{"formula": "amorphous Ga-Zn-O with Ga:Zn = 5:1", "case": "Ga atom (bonded to 4 O; 2.80 Å from the defect) at interstitial H (charge +1; as a hydroxyl; nearest metals Ga at 2.4 Å, Ga at 2.4 Å, Ga at 2.8 Å, Zn at 2.9 Å and Ga at 3.0 Å)", "xc": "LAK on r2SCAN geometries", "remark": "such values missed their lab check; a learned potential made the glass", "C_Q(⁷¹Ga) [MHz]": -17.8}
{"formula": "amorphous In-Ga-O with In:Ga = 1:2", "case": "Ga atom (bonded to 4 O; 2.33 Å from the defect) at interstitial H (charge -1; as H on metal; nearest metals In at 1.8 Å, Ga at 2.3 Å, Ga at 2.5 Å, In at 3.0 Å and In at 3.1 Å)", "xc": "LAK on r2SCAN geometries", "remark": "such values missed their lab check; a learned potential made the glass; usually not the lowest form at this charge", "C_Q(⁷¹Ga) [MHz]": 14.5}
{"formula": "amorphous In-Ga-O with In:Ga = 1:5", "case": "Ga atom (bonded to 4 O at 1.81 to 1.87 Å), pristine, quenched model 4", "xc": "r2SCAN with semicore states", "remark": "such values missed their lab check; a learned potential made the glass", "C_Q(⁷¹Ga) [MHz]": 10.4}
{"formula": "Ga2O3 (amorphous)", "case": "Ga atom (bonded to 5 O at 1.81 to 2.02 Å), pristine, quenched model 8", "xc": "r2SCAN with semicore states", "remark": "such values missed their lab check; a learned potential made the glass", "C_Q(⁷¹Ga) [MHz]": -28.9}
{"formula": "amorphous In-Ga-Zn oxide (In:Ga:Zn = 10:1:1)", "case": "Ga atom (neighbours O at 1.85, 1.86, 2.06 and 2.11 Å; H at 1.62 Å; nearest metal In at 3.07 Å; 1.62 Å from the defect) at an O vacancy holding two H (charge 0; as two H on metals; the missing O was bonded to 3 In and 1 Ga; nearest metals Ga at 1.8 Å, In at 2.3 Å, In at 2.4 Å, In at 2.5 Å and In at 3.6 Å)", "xc": "HSE06 on r2SCAN geometries", "remark": "such values missed their lab check; a learned potential made the glass; includes a lasting rearrangement of the glass", "C_Q(⁷¹Ga) [MHz]": 18.3, "asymmetry parameter of the nuclear quadrupole interaction": 0.32}
{"formula": "amorphous In-Ga-O with In:Ga = 2:1", "case": "Ga atom (bonded to 5 O; 2.36 Å from the defect) at an O vacancy with one H 4.1 Å away (charge -1; as H on metal; the missing O was bonded to 1 In and 2 Ga; the metals nearest to the vacant site are In at 1.6 Å, In at 1.6 Å, In at 2.9 Å, In at 3.2 Å and Ga at 3.5 Å)", "xc": "HSE06 on r2SCAN geometries", "remark": "such values missed their lab check; a learned potential made the glass; metals trap two of the electrons, and in HSE06 such forms are almost never as stable as charge +1", "C_Q(⁷¹Ga) [MHz]": 18.9}
{"formula": "amorphous In-Ga-Zn oxide (In:Ga:Zn = 1:4:1)", "case": "Ga atom (bonded to 4 O; 2.48 Å from the defect) at interstitial H (charge -1; as a hydroxyl; nearest metals Ga at 2.3 Å, Ga at 2.5 Å, Ga at 2.5 Å, Ga at 2.9 Å and In at 3.3 Å)", "xc": "r²SCAN", "remark": "such values missed their lab check; a learned potential made the glass; metals trap two of the electrons, and in HSE06 such forms are almost never as stable as charge +1; includes a lasting rearrangement of the glass", "C_Q(⁷¹Ga) [MHz]": -11.4, "asymmetry parameter of the nuclear quadrupole interaction": 0.52}
{"formula": "amorphous Ga-Zn-O with Ga:Zn = 2:1", "case": "Ga atom (bonded to 5 O; 3.54 Å from the defect) at interstitial H (charge -1; as H on metal; nearest metals Ga at 1.6 Å, Ga at 3.3 Å, Ga at 3.4 Å, Ga at 3.5 Å and Ga at 3.5 Å)", "xc": "r²SCAN", "remark": "such values missed their lab check; a learned potential made the glass; usually not the lowest form at this charge", "C_Q(⁷¹Ga) [MHz]": -17.5, "asymmetry parameter of the nuclear quadrupole interaction": 0.53}
{"formula": "amorphous InGaZnO_x (In/Ga/Zn molar ratio 1/2/1)", "case": "Ga atom (bonded to 4 O at 1.82 to 1.92 Å), pristine, quenched model 5", "xc": "r2SCAN with semicore states", "remark": "such values missed their lab check; a learned potential made the glass", "C_Q(⁷¹Ga) [MHz]": 24.5}
{"formula": "amorphous Ga-Zn oxide (Ga:Zn = 1:1)", "case": "Ga atom (bonded to 4 O at 1.83 to 1.89 Å), defect-free, quenched sample 5", "xc": "LAK on r2SCAN geometries", "remark": "such values missed their lab check; a learned potential made the glass", "C_Q(⁷¹Ga) [MHz]": 22.8}
{"formula": "amorphous InGaZnO_x (In/Ga/Zn molar ratio 2/3/1)", "case": "Ga atom (bonded to 4 O; 3.20 Å from the defect) at interstitial H (charge -1; as a hydroxyl; nearest metals Zn at 2.3 Å, Ga at 2.5 Å, In at 2.7 Å, In at 3.0 Å and Ga at 3.1 Å)", "xc": "r²SCAN", "remark": "such values missed their lab check; a learned potential made the glass; it may ionize in a larger cell; metals trap two of the electrons, and in HSE06 such forms are almost never as stable as charge +1; includes a lasting rearrangement of the glass", "C_Q(⁷¹Ga) [MHz]": -8.9, "asymmetry parameter of the nuclear quadrupole interaction": 0.59}
{"formula": "amorphous Ga-Zn-O with Ga:Zn = 1:5", "case": "Ga atom (bonded to 4 O; 3.72 Å from the defect) at an O vacancy holding two H (charge 0; as two H on metals; the missing O was bonded to 1 Ga and 3 Zn; nearest metals Zn at 1.6 Å, Ga at 2.0 Å, Zn at 2.2 Å, Zn at 2.3 Å and Ga at 3.3 Å)", "xc": "HSE06 on r2SCAN geometries", "remark": "such values missed their lab check; a learned potential made the glass", "C_Q(⁷¹Ga) [MHz]": -18.3}
{"formula": "amorphous InGaZnO_x (In/Ga/Zn molar ratio 1/3/2)", "case": "Ga atom (bonded to 5 O; 3.31 Å from the defect) at an O vacancy holding two H (charge 0; as two H on metals; the missing O was bonded to 1 Ga and 3 Zn; nearest metals Zn at 1.7 Å, Zn at 2.0 Å, Ga at 2.3 Å, Zn at 2.9 Å and Ga at 3.2 Å)", "xc": "r²SCAN", "remark": "such values missed their lab check; a learned potential made the glass", "C_Q(⁷¹Ga) [MHz]": -6.7, "asymmetry parameter of the nuclear quadrupole interaction": 0.80}
{"formula": "amorphous InGaZnO_x (In/Ga/Zn molar ratio 3/2/1)", "case": "Ga atom (bonded to 4 O; to 5 O without the defect; 2.07 Å from the defect) at an O vacancy (charge +2; the missing O was bonded to 1 In and 2 Ga; nearest metals Ga at 1.9 Å, Ga at 2.1 Å, In at 2.1 Å, In at 3.3 Å and Ga at 3.5 Å)", "xc": "HSE06 on r2SCAN geometries", "remark": "such values missed their lab check; a learned potential made the glass; includes a lasting rearrangement of the glass", "C_Q(⁷¹Ga) [MHz]": -18.3}